Simulation summary

[PBEsol] In₃AlP₃As (space group Amm2, No. 38), (010) plane strained biaxially by +1.2% (remark: doubtful): static dielectric constant κ = 14.0